According to DFT (r2SCAN), tetragonal TaPt12Sn3 (space group P4/mmm, tetragonal) has a 450 nm reflectance of 58 %, a 550 nm reflectance of 61 %, a 633 nm reflectance of 58 % and a 650 nm reflectance of 59 %.
At the DFT (r2SCAN) level, Cu3Ag2In8 (space group Cmmm) shows a 450 nm reflectance of 81 %, a 550 nm reflectance of 82 %, a 633 nm reflectance of 81 % and a 650 nm reflectance of 80 %.
At the DFT (r2SCAN) level, orthorhombic SrPF (space group Cmcm, orthorhombic) shows a 450 nm reflectance of 9 %, a 550 nm reflectance of 36 %, a 633 nm reflectance of 37 % and a 650 nm reflectance of 37 %.
According to DFT (r2SCAN), hexagonal YCuGa (space group P6_3/mmc, hexagonal) has a 450 nm reflectance of 26 %, a 550 nm reflectance of 53 %, a 633 nm reflectance of 63 % and a 650 nm reflectance of 64 %.
At the DFT (r2SCAN) level, monoclinic ordered ZnIn0.5Ga1.5 (space group C2/m, monoclinic) shows a 450 nm reflectance of 78 %, a 550 nm reflectance of 79 %, a 633 nm reflectance of 78 % and a 650 nm reflectance of 77 %.
At the DFT (r2SCAN) level, V3FeRu4 (space group R-3m) shows a 450 nm reflectance of 63 %, a 550 nm reflectance of 61 %, a 633 nm reflectance of 61 % and a 650 nm reflectance of 61 %.
According to DFT (r2SCAN), orthorhombic ScAg3In (space group Cmcm, orthorhombic) has a 450 nm reflectance of 48 %, a 550 nm reflectance of 50 %, a 633 nm reflectance of 57 % and a 650 nm reflectance of 58 %.
According to DFT (r2SCAN), Sc3Pd2Si3 (space group Cmcm) has a 450 nm reflectance of 43 %, a 550 nm reflectance of 49 %, a 633 nm reflectance of 49 % and a 650 nm reflectance of 49 %.
According to DFT (r2SCAN), orthorhombic Sc6Ni2Au (space group Immm, orthorhombic) has a 450 nm reflectance of 48 %, a 550 nm reflectance of 51 %, a 633 nm reflectance of 55 % and a 650 nm reflectance of 56 %.
At the DFT (r2SCAN) level, hexagonal ReTc (space group P-6m2, hexagonal) shows a 450 nm reflectance of 61 %, a 550 nm reflectance of 60 %, a 633 nm reflectance of 59 % and a 650 nm reflectance of 59 %.
At the DFT (r2SCAN) level, Mg2PtIn8 (space group P4/mmm) shows a 450 nm reflectance of 85 %, a 550 nm reflectance of 84 %, a 633 nm reflectance of 84 % and a 650 nm reflectance of 84 %.
At the DFT (r2SCAN) level, cubic LaCuSn (space group F-43m, cubic) shows a 450 nm reflectance of 45 %, a 550 nm reflectance of 44 %, a 633 nm reflectance of 46 % and a 650 nm reflectance of 47 %.
According to DFT (r2SCAN), hexagonal LaSi2 (space group P6/mmm, hexagonal) has a 450 nm reflectance of 56 %, a 550 nm reflectance of 60 %, a 633 nm reflectance of 63 % and a 650 nm reflectance of 64 %.
According to DFT (r2SCAN), BaPt2In9 (space group P6/mmm) has a 450 nm reflectance of 67 %, a 550 nm reflectance of 69 %, a 633 nm reflectance of 72 % and a 650 nm reflectance of 72 %.
At the DFT (r2SCAN) level, hexagonal Zr6RuTe2 (space group P-62m, hexagonal) shows a 450 nm reflectance of 51 %, a 550 nm reflectance of 54 %, a 633 nm reflectance of 54 % and a 650 nm reflectance of 54 %.
At the DFT (r2SCAN) level, La2PtGa3 (space group Fmmm) shows a 450 nm reflectance of 40 %, a 550 nm reflectance of 41 %, a 633 nm reflectance of 46 % and a 650 nm reflectance of 47 %.
At the DFT (r2SCAN) level, cubic CuIn2 (space group Fm-3m, cubic) shows a 450 nm reflectance of 83 %, a 550 nm reflectance of 81 %, a 633 nm reflectance of 70 % and a 650 nm reflectance of 67 %.
According to DFT (r2SCAN), ZrPd9Ga2 (space group P4/mmm) has a 450 nm reflectance of 64 %, a 550 nm reflectance of 62 %, a 633 nm reflectance of 60 % and a 650 nm reflectance of 59 %.
According to DFT (r2SCAN), orthorhombic Ca3Au3Ga2 (space group Cmcm, orthorhombic) has a 450 nm reflectance of 56 %, a 550 nm reflectance of 62 %, a 633 nm reflectance of 63 % and a 650 nm reflectance of 63 %.
At the DFT (r2SCAN) level, tetragonal Ba3Cu (space group P4/mmm, tetragonal) shows a 450 nm reflectance of 44 %, a 550 nm reflectance of 49 %, a 633 nm reflectance of 53 % and a 650 nm reflectance of 53 %.
According to DFT (r2SCAN), HoNiGa (space group Pnma) has a 450 nm reflectance of 47 %, a 550 nm reflectance of 54 %, a 633 nm reflectance of 57 % and a 650 nm reflectance of 57 %.
According to DFT (r2SCAN), tetragonal CaSc2Pt2 (space group I4/mmm, tetragonal) has a 450 nm reflectance of 33 %, a 550 nm reflectance of 46 %, a 633 nm reflectance of 54 % and a 650 nm reflectance of 53 %.
At the DFT (r2SCAN) level, rhombohedral Sc3WRu4 (space group R-3m, rhombohedral) shows a 450 nm reflectance of 54 %, a 550 nm reflectance of 56 %, a 633 nm reflectance of 57 % and a 650 nm reflectance of 57 %.
According to DFT (r2SCAN), orthorhombic RhGaGe (space group Ima2, orthorhombic) has a 450 nm reflectance of 48 %, a 550 nm reflectance of 57 %, a 633 nm reflectance of 62 % and a 650 nm reflectance of 63 %.
At the DFT (r2SCAN) level, tetragonal Mg2Rh4AlGe (space group P4/mmm, tetragonal) shows a 450 nm reflectance of 49 %, a 550 nm reflectance of 50 %, a 633 nm reflectance of 52 % and a 650 nm reflectance of 53 %.
At the DFT (r2SCAN) level, GdCu2In (space group Fm-3m) shows a 450 nm reflectance of 35 %, a 550 nm reflectance of 60 %, a 633 nm reflectance of 63 % and a 650 nm reflectance of 62 %.
At the DFT (r2SCAN) level, monoclinic Mg8Cu2Au (space group C2/m, monoclinic) shows a 450 nm reflectance of 79 %, a 550 nm reflectance of 80 %, a 633 nm reflectance of 83 % and a 650 nm reflectance of 82 %.
At the DFT (r2SCAN) level, orthorhombic BaCu2Ga5 (space group Immm, orthorhombic) shows a 450 nm reflectance of 67 %, a 550 nm reflectance of 66 %, a 633 nm reflectance of 66 % and a 650 nm reflectance of 66 %.
According to DFT (r2SCAN), tetragonal CaMg2Au2 (space group I4/mmm, tetragonal) has a 450 nm reflectance of 71 %, a 550 nm reflectance of 77 %, a 633 nm reflectance of 73 % and a 650 nm reflectance of 72 %.
According to DFT (r2SCAN), hexagonal Y3Pd2In4 (space group P-6, hexagonal) has a 450 nm reflectance of 49 %, a 550 nm reflectance of 55 %, a 633 nm reflectance of 52 % and a 650 nm reflectance of 52 %.
According to r2SCAN+rVV10, monoclinic InTaI6 (space group C2/m, monoclinic) has a 450 nm reflectance of 29 %, a 550 nm reflectance of 27 %, a 633 nm reflectance of 28 % and a 650 nm reflectance of 28 %.
At the DFT (r2SCAN) level, orthorhombic HfRhAl (space group Pnma, orthorhombic) shows a 450 nm reflectance of 50 %, a 550 nm reflectance of 52 %, a 633 nm reflectance of 54 % and a 650 nm reflectance of 54 %.